First-principles data

Au₂Hg (Cmcm, no. 63) (slab: large) was studied in RPBE (remark: −3.04 eV on another face), where its ΔE_OH* − ΔE_OOH* calculated with RPBE equals -3.32 eV.